tetragonal RbK2TaTe4 (space group I-42m) | r2SCAN+rVV10 | mean Rb Bader volume: 29.9 Å3 | mean K Bader volume: 23.8 Å3 | mean Ta Bader volume: 18.8 Å3 | mean Te Bader volume: 54.1 Å3
orthorhombic K3Cu2O4 (space group Cmcm) | r2SCAN | mean K Bader volume: 20.0 Å3 | mean Cu Bader volume: 13.0 Å3 | mean O Bader volume: 15.5 Å3
hexagonal Sr2Mg6Sn3 (space group P-62m) | r2SCAN | mean Sr Bader volume: 22.5 Å3 | mean Mg Bader volume: 11.6 Å3 | mean Sn Bader volume: 60.2 Å3
Ba2Ni7F18 (space group P-1) | r2SCAN+U | mean Ba Bader volume: 22.9 Å3 | mean Ni Bader volume: 8.7 Å3 | mean F Bader volume: 12.5 Å3
tetragonal Ag2AuSb (space group P4/mmm) | r2SCAN | mean Ag Bader volume: 17.3 Å3 | mean Au Bader volume: 21.1 Å3 | mean Sb Bader volume: 21.5 Å3
hexagonal lutetium oxyselenide (Lu2O2Se) (space group P63/mmc) | r2SCAN | mean Lu Bader volume: 12.6 Å3 | mean O Bader volume: 13.8 Å3 | mean Se Bader volume: 28.3 Å3
Ba2Ni2Sn2N (space group C2/m) | r2SCAN | mean Ba Bader volume: 28.4 Å3 | mean Ni Bader volume: 17.9 Å3 | mean Sn Bader volume: 32.2 Å3 | mean N Bader volume: 14.2 Å3
cubic inverse perovskite Ba3SnN | r2SCAN+rVV10 | mean Ba Bader volume: 29.5 Å3 | mean Sn Bader volume: 58.8 Å3 | mean N Bader volume: 19.1 Å3
orthorhombic ScZr2Sb (space group Cmcm) | r2SCAN | mean Sc Bader volume: 13.6 Å3 | mean Zr Bader volume: 21.1 Å3 | mean Sb Bader volume: 38.2 Å3
monoclinic CaSnSiO5 (space group C2/c) | r2SCAN | mean Ca Bader volume: 12.2 Å3 | mean Sn Bader volume: 9.6 Å3 | mean Si Bader volume: 2.8 Å3 | mean O Bader volume: 14.7 Å3
tetragonal Y3ZrIn4 (space group P4/mmm) | r2SCAN | mean Y Bader volume: 18.4 Å3 | mean Zr Bader volume: 19.6 Å3 | mean In Bader volume: 32.1 Å3
PtAu2Zn8 (space group C2/m) | r2SCAN | mean Pt Bader volume: 22.0 Å3 | mean Au Bader volume: 21.9 Å3 | mean Zn Bader volume: 13.0 Å3
CH3N2ORb (space group Pbca) | r2SCAN+rVV10 | mean Rb Bader volume: 25.9 Å3 | mean C Bader volume: 4.3 Å3 | mean O Bader volume: 15.3 Å3 | mean N Bader volume: 17.1 Å3 | mean H Bader volume: 3.1 Å3
rhombohedral Th2Fe17 (space group R-3m) | r2SCAN | mean Th Bader volume: 21.3 Å3 | mean Fe Bader volume: 13.3 Å3
hexagonal ZrAuZn4 (space group P6/mmm) | r2SCAN | mean Zr Bader volume: 14.8 Å3 | mean Au Bader volume: 22.0 Å3 | mean Zn Bader volume: 14.8 Å3
orthorhombic Zr3SnO (space group Cmcm) | r2SCAN | mean Zr Bader volume: 17.1 Å3 | mean Sn Bader volume: 28.8 Å3 | mean O Bader volume: 11.1 Å3
Y6Sb2Te3Se (space group C2/m) | r2SCAN+rVV10 | mean Y Bader volume: 17.0 Å3 | mean Sb Bader volume: 40.8 Å3 | mean Te Bader volume: 41.1 Å3 | mean Se Bader volume: 33.1 Å3
orthorhombic Sr2Fe3O3Se2 (space group Pbam) | r2SCAN | mean Sr Bader volume: 16.4 Å3 | mean Fe Bader volume: 10.7 Å3 | mean O Bader volume: 13.0 Å3 | mean Se Bader volume: 27.1 Å3
triclinic C16H18N2O (space group P-1) | r2SCAN+rVV10 | mean C Bader volume: 10.2 Å3 | mean H Bader volume: 6.6 Å3 | mean O Bader volume: 13.0 Å3 | mean N Bader volume: 14.9 Å3
orthorhombic Pt2TiSi (space group Cmcm) | r2SCAN | mean Pt Bader volume: 20.2 Å3 | mean Ti Bader volume: 10.0 Å3 | mean Si Bader volume: 9.7 Å3
tetragonal Ba3Ca4Mg (space group P4/mmm) | r2SCAN | mean Ba Bader volume: 48.0 Å3 | mean Ca Bader volume: 46.3 Å3 | mean Mg Bader volume: 58.7 Å3
Ag2Cr2SiS6 (space group C2/m) | r2SCAN | mean Ag Bader volume: 25.7 Å3 | mean Cr Bader volume: 9.5 Å3 | mean Si Bader volume: 5.4 Å3 | mean S Bader volume: 23.9 Å3
monoclinic Ca2AlSn2 (space group C2/m) | r2SCAN | mean Ca Bader volume: 15.9 Å3 | mean Al Bader volume: 18.5 Å3 | mean Sn Bader volume: 43.1 Å3
verneite (Na2Ca3Al2F14) | r2SCAN | mean Na Bader volume: 8.6 Å3 | mean Ca Bader volume: 11.3 Å3 | mean Al Bader volume: 3.0 Å3 | mean F Bader volume: 14.7 Å3